Calculated properties

Q: What does LDA give for Cu$_{2}$HgSiS$_{4}$ [I-42m] (lattice parameters set to Cu$_{2}$HgGeS$_{4}$ values)?
A: The computed smallest direct gap is 0.313 eV.

Q: What does PBEsol give for Ta$_{2}$CuAl [I4/mmm]?
A: The in-plane ρ$_{0}$ × λ (⊥ c) is 8.333 10⁻¹⁶ Ω m², the bulk resistivity × MFP, c direction is 29.37 10⁻¹⁶ Ω m² and the Poisson's ratio from the Hill-averaged bulk and shear moduli is 0.328.